Computed values

Calculations on Li4AgInGe2 in R-3m, No. 166 with PET-OMat-S (machine-learned potential) yield a wavenumber of the lowest-lying optical phonon at the Brillouin zone centre (negative if imaginary) of 50.93 1/cm. With rVV10, we obtain for SnGeO2 in P4/nmm, No. 129 (ε_biax = +1.5% in the (001) plane, all other strains zero) a wavenumber of the lowest-lying optical phonon at the Brillouin zone centre (negative if imaginary) of -109.5 1/cm.